AlB2-type MoB₂
functional: GGA-PBEsol
density of states within about 0.2 eV of the Fermi level: 0.485 states/eV per atom
mean Fermi velocity: 6.566 10⁵ m/s
shear modulus (Hill average): 170.3 GPa
Young's modulus (Hill average): 434.2 GPa
elastic constant C11: 614.5 GPa
elastic constant C12: 138.2 GPa
lab value: MoB2 (phase not stated): Young's modulus 569 GPa

Cd₂Zn₃Se₂Te₃ (No. 160)
functional: GGA-PBE
bulk modulus: 43 GPa

Al₂Sn₂O₇ (No. 12)
functional: r²SCAN
volume: 13 Å³/atom

TaNbW₂ (No. 12)
functional: GGA-PBEsol
energy of formation: -0.1 eV/atom

4H-SiC, +1% (0001) biaxial strain
functional: GGA-PBE
strain normal to the (0001) plane: -0.184 %

Li₂BiNbO₆ (No. 148)
functional: DFT-LDA
mean electron mass: 0.70 m_e

InGaP₂ (No. 31), -1.5% (001) biaxial strain
functional: GGA-PBE
longest distance from In to its first shell of neighbours: 2.566 Å
strain normal to the (001) plane: 1.407 %

Fe₂SeTe, 2D sheet
functional: GGA-PBE
net moment: 0.9 μB/atom

CrTiCN (No. 123), [100] axis strained uniaxially by -1%
functional: DFT-LDA
remark: not the ground state
density of states within about 0.2 eV of the Fermi level: 0.836 states/eV per atom
mean Fermi velocity: 2.981 10⁵ m/s
spin polarisation near the Fermi level: 41.14 %
largest spin moment on one atom: 1.295 μB
energy relative to the unstrained cell: 1.113 meV/atom
uniaxial stress, positive in tension: -3.955 GPa

CdAl₁₁ (No. 38)
functional: GGA-PBEsol
volume: 17 Å³/atom

ZrSnSe₄ (No. 115)
functional: GGA-PBEsol
volume: 24 Å³/atom

Bi₂FeAlO₆ (No. 146), [0001] axis strained uniaxially by +3%
functional: SCAN
largest spin moment on one atom: 4.059 μB

Pb₂HgSn₂Te₅ (No. 99), +1% (001) biaxial strain
functional: r²SCAN
lattice constant c: 16.02 Å
density: 7.655 g/cm³
mean distance to the nearest neighbour: 3.107 Å
shortest distance from Hg to its first shell of neighbours: 2.898 Å
longest distance from Hg to its first shell of neighbours: 3.200 Å
strain normal to the (001) plane: -0.242 %

ZnIn2Se4 (I-4), -1% biaxial strain in the (001) plane
functional: GLLB-SC
calculated smallest direct gap: 1.918 eV
lab value: unstrained ZnIn2Se4 (thiogallate, I-4): smallest direct gap 1.82 eV (300 K, optical)

SnSiGe₂ (No. 160), +1% (0001) biaxial strain
functional: SevenNet-l3i5 (machine-learned potential)
energy relative to the unstrained cell: 1.718 meV/atom
mean in-plane stress, positive in tension: 1.072 GPa

C2Si3 (Cm), -3.6% uniaxial strain along [100]
functional: GGA-PBEsol
lattice constant a: 16.48 Å
lattice constant b: 3.149 Å
lattice constant c: 4.666 Å
density: 3.070 g/cm³
mean distance to the nearest neighbour: 1.819 Å
shortest distance from C to its first shell of neighbours: 1.557 Å